Simulation summary

Crystal  Symmetry  Functional  Result
La3PaRb3S8  R-3m, No. 166  r²SCAN+rVV10  spacing between the uppermost valence band and the next one of like spin 2.33 eV; absolute energy difference between the majority- and minority-spin VBMs 2.38 eV
AsMgO5V  P212121, No. 19  r2SCAN  spacing between the uppermost valence band and the next one of like spin 0.00 eV
Cu2FeO4Sc  P-3m1, No. 164  r²SCAN+U  spacing between the uppermost valence band and the next one of like spin 0.00 eV
Br4I2K2Nb  C2/m, No. 12  r²SCAN+rVV10  spacing between the uppermost valence band and the next one of like spin 1.02 eV
SrIr2O6  P-31m  r2SCAN  spacing between the uppermost valence band and the next one of like spin 0.00 eV
GdS2Tl  P63/mmc, No. 194  r²SCAN+rVV10  spacing between the uppermost valence band and the next one of like spin 0.68 eV
NaIrAsO6  P-31c  r2SCAN  spacing between the uppermost valence band and the next one of like spin 0.00 eV
Na5FeO4  Pbca  r²SCAN+U  spacing between the uppermost valence band and the next one of like spin 0.00 eV